Q: What does ωB97X-D3(BJ) give for the product complex of the gas-phase silylation MnCp2 + SiH4 → Mn(SiH3)Cp + CpH (sextet)?
A: The total Hirshfeld charge on the first reactant's atoms is 0.22 e and the net spin population on the first reactant's atoms is 4.94.